DFT results

PW91 run on FeB-type HfSi, niobium-on-hafnium substitution, 25% Nb finished: density of states within about 0.4 eV of the Fermi energy = 0.368 states/eV per atom
PET-MAD-S 1.6 (machine-learned potential) run on Al6Cu5Rh (No. 47), neutral aluminum-on-copper antisite (next to 8 Al, 5 Cu and 1 Rh), 24-atom cell, from the pure elements finished: ΔE_f = 1.2 eV
DFT-HSE06 run on InAlGaP3 (11-20) (No. 156), 4.0 Å film finished: electron affinity χ = 3.4 eV
vdW-DF-cx run on LiPd4AgAl2 (R-3m) (remark: doubtful: it includes the strain energy of another functional's geometry) finished: heat of formation = -0.6 eV/atom
DFT-PBEsol run on t-HfO2 (100), 3.6 Å film finished: electron affinity χ = 2.3 eV; vs measured: HfO2 (phase not stated): electron affinity 2.7 eV
rev-vdW-DF2 run on NbCrSe4 (No. 31) finished: density ρ = 5.970 g/cc, nearest-neighbor distance averaged over all atoms = 2.515 Å, a-axis lattice constant = 3.469 Å, cell parameter along the b axis = 5.910 Å, c = 12.50 Å, average bond length from Nb to its 6 closest atoms = 2.590 Å
DFT-PBEsol run on Ga4PSb3 (Amm2) finished: a-axis lattice constant = 4.206 Å, cell parameter along the b axis = 8.418 Å, c = 11.89 Å, density ρ = 5.328 g/cc, nearest-neighbor distance averaged over all atoms = 2.507 Å, average bond length from Ga to its 4 closest atoms = 2.578 Å
PW91 run on Ag3NaSb4Se7S (No. 160) (remark: doubtful: it includes the strain energy of another functional's geometry) finished: ΔE_mix vs. R3m Ag4Sb4Se7S and R3m Na4Sb4Se7S = 5.182 meV atom⁻¹
DFT-r2SCAN run on CoRuSi2 (No. 4) (remark: doubtful: it includes the strain energy of another functional's geometry) finished: heat of formation = -0.6 eV/atom
DFT-PBE run on monoclinic GaInO3 (100), 12.7 Å film finished: electron affinity χ = 5.0 eV
DFT-PBEsol run on NbTaO5 (010) (No. 8), 9.6 Å film finished: nearest-neighbor distance averaged over all atoms = 1.883 Å, distance between the top and bottom atomic planes of the slab = 8.607 Å, minimum nearest-neighbour distance = 1.790 Å
DFT-r2SCAN run on HfNbCN (R3m), W substituting for Nb, 1 in 7 finished: a-axis lattice constant = 3.181 Å, c = 15.68 Å, doped-site bond distance d_avg, averaged over the 6 nearest neighbours = 2.231 Å, volume change per atom = -0.566 %
PET-OMAD-S (machine-learned potential) run on Pb4TlCs3Br12 (No. 6) finished: Hill-averaged shear modulus G_H = 6.54 GPa, polycrystalline Young's modulus (Hill) = 17.17 GPa, maximum phonon frequency at Γ (simulation cell) = 143.3 cm⁻¹, ν (Hill average) = 0.312, longitudinal wave speed c_L in a polycrystal = 2.072 km/s, polycrystalline transverse sound velocity = 1.083 km/s
DFT (LDA) run on SnSiGe2 (P3m1), (11-20) surface, 4.1 Å film, hydrogen-capped finished: ionisation energy = 5.6 eV
MACE-MPA-0 (machine-learned potential) run on ordered Ta0.5Nb0.5C (No. 166), neutral tantalum-on-niobium antisite, 28-atom cell, from the pure elements finished: ΔE_f = -0.2 eV
DFT-PBEsol run on ordered In0.25Al0.75N (No. 156), neutral vacancy on the indium sublattice, 32-atom cell (remark: doubtful: the moment doesn't fit the electron count, so bands are partly filled on this k-mesh) finished: total spin moment m_s of the cell = 1.998 μB, largest local magnetic moment (spin contribution) = 0.351 μB
revPBE run on NbZrTi2Si4 (Pm), Ge substituting for Si (site 1 of 4), 25% Ge finished: density of states within about 0.4 eV of the Fermi energy = 0.440 states/eV per atom
DFT-PBEsol run on delafossite CuInO2 (R-3m), (11-20) surface, 6.6 Å film finished: nearest-neighbor distance averaged over all atoms = 1.894 Å, distance between the top and bottom atomic planes of the slab = 5.017 Å, minimum nearest-neighbour distance = 1.812 Å
PET-MAD-S 1.6 (machine-learned potential) run on zinc-blende GaBi (F-43m), (110) surface, 13.4 Å film finished: specific surface energy = 0.4 J/m^2
rev-vdW-DF2 run on rock-salt InN (Fm-3m) finished: density of states within about 0.4 eV of the Fermi energy = 0.181 states/eV per atom
DFT-PBE run on C54 TiSi2 (010), 6.2 Å film finished: density of states within about 0.2 eV of the Fermi energy = 0.607 states/eV per atom
PET-OMat-S (machine-learned potential) run on SnPbCs2ICl5 (No. 47) finished: V/N = 40 A^3/atom
DFT-PBE run on BiSbSe3 (100) (No. 62), 5.8 Å film finished: calculated smallest direct gap = 1.222 eV
DFT-PBE run on fluorite-type Al2Pt (110), 4.2 Å film finished: specific surface energy = 1.4 J/m^2